First-principles data

1. ordered Ta0.6Nb0.4C (Immm), +0.75% biaxial strain in the (010) plane: DFT (r2SCAN) unit cell dimension a 3.181 Å, b-axis lattice constant 4.464 Å, unit-cell edge length c 15.92 Å, density 11.59 g/cc, ⟨dNN⟩ 2.232 Å, minimum first-shell coordination distance d_min of Nb 2.232 Å
2. Ir3Fe3Cu2 intermetallic (Cmmm): DFT (PBEsol) unit cell dimension a 7.099 Å, b-axis lattice constant 7.531 Å, unit-cell edge length c 3.719 Å, density 14.55 g/cc, ⟨dNN⟩ 2.547 Å, minimum first-shell coordination distance d_min of Cu 2.572 Å
3. CMoNTa (P3m1): DFT (r2SCAN) unit cell dimension a 2.935 Å, unit-cell edge length c 22.99 Å, density 11.73 g/cc, ⟨dNN⟩ 2.199 Å, minimum first-shell coordination distance d_min of N 2.172 Å, d_max from N to its first coordination shell 2.257 Å
4. Ti3MoPd2 intermetallic (P-3m1), at 4 GPa: DFT (r2SCAN) unit cell dimension a 4.423 Å, unit-cell edge length c 10.77 Å, density 8.233 g/cc, ⟨dNN⟩ 2.651 Å, minimum first-shell coordination distance d_min of Pd 2.647 Å, d_max from Pd to its first coordination shell 2.738 Å